Calculated properties

Ir₄NiSi₂ [R-3m, rhombohedral] | HSE | volume 13.4 Å³/atom